Calculated properties

## amorphous InGaZnO4 (cooled at 270 K/ps), O atom (bonded to 2 Ga and 1 Zn at 1.84 to 2.03 Å), defect-free, quenched sample 6
HSE06 on r2SCAN geometries results
remark: such values missed their lab check; a learned potential made the glass
NQCC C_Q for ¹⁷O: 5.50 MHz